First-principles data

Formula	Space group	System	Functional	Remark	Result
Mg3Hg3S5Se	P3m1	-	revPBE	-	reciprocal of the direction-averaged inverse hole effective mass 0.271 mₑ
ordered Hf₀.₅Ti₀.₅NbSi₂	R3m	-	MACE-MPA-0 (machine-learned potential)	-	arithmetic mean of the Voigt and Reuss shear moduli 64.07 GPa; Young's modulus (Voigt–Reuss–Hill average) 163.7 GPa; elastic modulus C11 200.2 GPa; elastic modulus C12 61.57 GPa; elastic modulus C13 100.7 GPa; elastic modulus C33 175.8 GPa
PtSr₂O₂S₂	Imm2	-	LDA+SOC	doubtful	electronic density of states near the Fermi level (within about 0.2 eV) 0.113 states/eV per atom
ZrTi3O8	P-4m2	at 4 GPa	GFN1-xTB (tight binding)	-	volume per atom 10.6 Å^3/atom